Simulation summary

tetragonal Sr2GdCu2TaO8 in I4/mcm, no. 140 was studied in r2SCAN+U, where its lowest optical vibration at Γ equals 55 cm⁻¹.